Simulation summary

Calculations on the aqueous complexation reaction [Bi(H2O)8]³⁺ + C3H3N2⁻ = [Bi(C3H4N2)(OH)(H2O)5]²⁺ + 2 H2O (ligand, in any protonation state: imidazole) with LC-ωPBE-D3(BJ)/SMD//B3LYP-D4 with no outer waters (remark: the same calculation in ωB97M-V/SMD missed its lab check; the method's mean absolute error on like measurements is 8.8 log units) yield a log10 of the binding constant at 25 °C of 24.8.